{"formula": "the aqueous cleavage of the Si-O bond of SiF3-OGe(OH)3 (a cluster model of SiGe's oxide) by F⁻", "case": "3 further explicit waters, etchant at 1 mol/L, associative path", "xc": "LC-ωPBE-D3(BJ)/SMD//B3LYP-D4", "remark": "this method missed its lab check; no saddle was found, so a constrained structure stands in for it; in ωB97M-V/SMD it lies below a neighboring minimum, so is no barrier from that side", "Gibbs free energy change at 25 °C from the separated reactants to transition state 1 (Si-F bond-forming step) [kJ mol⁻¹]": 15.8}